With r2SCAN+rVV10, we obtain for the ligand transfer F* + AlCl(CH3)2 → CH3* + AlFCl(CH3), which hands CH3 to a top Ga atom (originally bonded to 3 N and 3 F) on (0001) surface of GaN with an F : top-Ga ratio of 3 : 4 (surface area of 1.40 nm² per cell) (remark: the polar slab has an unscreened field) a C-Ga distance at the transition state (a bond that the reaction forms) of 1.99 Å, a Al-F distance at the transition state (a bond that the reaction forms) of 2.80 Å, a Al-C distance at the transition state (a bond that the reaction breaks) of 2.61 Å and a lower bound on the transition state's imaginary frequency of 128 cm-1.